According to HSE06, an O vacancy with added H near the interface of amorphous SiO2 on amorphous InGaZnO4 (model 2) (1.7 Å into the amorphous SiO2 from interface 1) (remark: one site in one model; a nearby site is lower; a lower state of another sort isn't counted; includes a wider rearrangement of the stack; the passivant doesn't stay bonded at the defect; not checked against measurements) has a detachment energy of hydrogen as a free atom, with the charge state staying at +1 of 3.49 eV.
At the r2SCAN level, a vacant Ga site with added H near the interface between amorphous Al2O3 and the amorphous InGaZnO4 beneath it (2.2 Å into the amorphous InGaZnO4 from interface 1) (remark: one site in one model; an unsure charge correction; the passivant doesn't stay bonded at the defect; includes a wider rearrangement of the stack; its depth differs with its charge; not checked against measurements) shows a detachment energy of hydrogen as a free atom, with the charge state staying at -1 of 4.15 eV, a detachment energy of hydrogen as a free atom, with the charge state staying at -2 of 4.68 eV and an energy released on binding a free H atom, with the Fermi level at the conduction-band minimum of amorphous InGaZnO4 of 3.99 eV.